Computed values

According to DFT-HSE06, YbPdIr (Imma) (remark: doubtful: it includes the strain energy of another functional's geometry) has an energy of mixing from YbIr2 and YbPd2 in the Fd-3m structure of 38.42 meV/atom.